Calculated properties

Within MS0, GaB4P5 in R3m (remark: doubtful: it includes the strain energy of another functional's geometry) is found to have an E_form of -0.36 eV atom⁻¹.